crystal; space group; system; theory; remark; result
Y3PdZn3Ge2; P31m; neutral Y vacancy, 54-atom cell; r2SCAN; -; "avg. 1NN radial relaxation around the defect (+ outward, − inward) -0.045 Å; max. displacement of host atoms 0.094 Å"
MoNbS2Se2; Pm, #6; neutral sulfur vacancy (site 1 of 4), 24-site supercell; r²SCAN+rVV10; -; "avg. 1NN radial relaxation around the defect (+ outward, − inward) 0.002 Å; max. displacement of host atoms 0.088 Å"
CuIn3As2Se2; P-4m2; neutral Cu-on-As antisite, 32-atom cell; r2SCAN; -; "avg. 1NN radial relaxation around the defect (+ outward, − inward) -0.081 Å; max. displacement of host atoms 0.089 Å"
In2FeTi6; P-62m, #189; neutral iron on the indium site, 27-site supercell; r2SCAN; -; "avg. 1NN radial relaxation around the defect (+ outward, − inward) -0.161 Å; max. displacement of host atoms 0.366 Å"
In6Ag7; R-3m, #166; neutral indium vacancy (8-fold site), 26-site supercell; r2SCAN; -; "avg. 1NN radial relaxation around the defect (+ outward, − inward) -0.110 Å; max. displacement of host atoms 0.417 Å"
Ag2Pd9Pt; P4/mmm, #123; neutral silver on the palladium site (site 4 of 4), 24-site supercell; r2SCAN; doubtful: the cell, or its vacuum, may be too small for this result; avg. 1NN radial relaxation around the defect (+ outward, − inward) 0.011 Å
Al3Ag8; C2/m, #12; neutral aluminum on the silver site (site 3 of 4), 33-site supercell; r2SCAN; -; "avg. 1NN radial relaxation around the defect (+ outward, − inward) -0.018 Å; max. displacement of host atoms 0.144 Å"
K3WS4; I-43m; neutral K vacancy, 32-atom cell; r2SCAN; -; "avg. 1NN radial relaxation around the defect (+ outward, − inward) -0.052 Å; max. displacement of host atoms 0.467 Å"